{"compound": "TiW2O8", "space_group": "P-3m1", "system": "same cell size and shape as HfW2O8", "method": "rVV10", "remark": "doubtful: it relaxed to a cell whose proportions differ from the given one's by over 8%", "softest optical mode frequency at q = 0 (negative if unstable) [cm^-1]": 65.88}
{"compound": "CaIn2O4", "space_group": "Cmcm", "method": "r²SCAN+D4", "softest optical mode frequency at q = 0 (negative if unstable) [cm^-1]": 54.92, "relative permittivity ε_r (electronic contribution, averaged over directions)": 4.225, "long-wavelength index of refraction (isotropic average)": 2.055}
{"compound": "ZnBr3", "space_group": "C2", "method": "HSE06", "softest optical mode frequency at q = 0 (negative if unstable) [cm^-1]": 25.26}
{"compound": "Al3Ga2PAs4", "space_group": "Imm2", "system": "at 2 GPa", "method": "PET-OMAD-S (machine-learned potential)", "softest optical mode frequency at q = 0 (negative if unstable) [cm^-1]": 60.90}